r2SCAN+rVV10 predicts that the reaction Ti-O + HCl → Ti-Cl + H-O of one molecule with one Ti-O bond in amorphous phase of SrTiO3 (at one 2.12 Å bond picked as typical, with the attacked Ti bonded to 5 O, and the leaving O to 2 Ti and 2 Sr at angles of 97°, 100° and 134° to the bond, in the product) (remark: a learned potential made the glass; other bonds change too; the molecule falls apart with no barrier) has an internuclear distance r between the attacked titanium and the leaving oxygen of 2.84 Å, a distance between the attacked Ti and the Cl of the molecule of 2.39 Å, a distance d(Cl–H) between the molecule's Cl and the H being transferred of 3.43 Å and a leaving O–transferred H separation of 0.98 Å.